First-principles data

* V4C3 (Cmmm), v_V (q = 0) (4-fold site), periodic cell with 28 atoms: HISS DOS within ~0.4 eV of EF 0.400 states/eV per atom